HISS gives a complex of vanadium at an interstitial site and a substitutional Au dopant in diamond cubic Si (#227) (μ_tot(q = +2) = 2 μB, μ_tot(q = +1) = 1 μB) (remark: may be a broken-symmetry spin state; such values missed their lab check) a Franck–Condon relaxation energy in charge state +2 after a vertical transition from charge state +1 of 0.11 eV, a Huang–Rhys factor in charge state +2, starting from the geometry of charge state +1 of 4.9, a 1D effective phonon energy ħΩ, charge +2, +2/+1 CCD of 23 meV, a Franck–Condon relaxation energy in charge state +1 after a vertical transition from charge state +2 of 0.11 eV, a Huang–Rhys factor in charge state +1, starting from the geometry of charge state +2 of 4.9 and a 1D effective phonon energy ħΩ, charge +1, +2/+1 CCD of 23 meV.

r2SCAN gives Ru at an interstitial site (Ru(i)) in 4H-SiC (μ_tot(q = 0) = 0 μB, μ_tot(q = -1) = 1 μB) (remark: one charge is never the lowest (negative U); such values missed their lab check) a Franck–Condon relaxation energy in charge state 0 after a vertical transition from charge state -1 of 0.44 eV, a Huang–Rhys factor in charge state 0, starting from the geometry of charge state -1 of 14, a 1D effective phonon energy ħΩ, charge 0, 0/-1 CCD of 27 meV, a Franck–Condon relaxation energy in charge state -1 after a vertical transition from charge state 0 of 0.76 eV, a Huang–Rhys factor in charge state -1, starting from the geometry of charge state 0 of 19 and a 1D effective phonon energy ħΩ, charge -1, 0/-1 CCD of 36 meV.